Computed values

Within HSE06, zinc on the indium site (Zn_In) in wurtzite indium antimonide is found to have a trap level Et − Ev (0/-1) of 0.03 eV and a trap depth Ec − Et (0/-1) of 0.34 eV. In experiments on InSb (F-43m), the defect level above the valence band is 0.0099 eV (for Zn, acceptor) and the defect level above the valence band is 9.1 meV (for Zn, acceptor, In site, far-infrared absorption).